Computed values

## reaction TaCl5(g) + SiHCl3(g) → Ta(SiCl3)Cl4(g) + HCl(g)
ωB97X-D3(BJ) results
remark: an atom bridges the metal and another atom in the product
interatomic distance R(Ta-Si) of the newly created bond in the first product: 2.56 Å
Mayer bond order between the newly bonded Ta and Si atoms in the first product: 0.85
partial atomic charge (Hirshfeld) on Ta in product 1: 0.47 e